First-principles data

DFT-r2SCAN run on La₆BiSb₃Te₂ (P1̄), neutral La vacancy (next to 3 Sb and 3 Te), vs. pure elements, 36 atoms/cell finished: formation enthalpy = 3.06 eV